First-principles data

Calculations on CsAgTe in P-6m2 with vdW-DF3-opt2 yield a volume of 36.9 Å³ per atom. Calculations on Zr3S2Se4 in R3 (-1% uniaxial strain along [0001]) with HSE06+D3 yield a volume of 24.8 Å³ per atom. With DFT (r2SCAN), we obtain for Sc2TeS in R3m (-1% biaxial strain parallel to (11-20)) a volume of 20.8 Å³ per atom. Calculations on W3Ta2C5 in P-6m2 with hybrid DFT (HSE06) yield a volume of 10.7 Å³ per atom.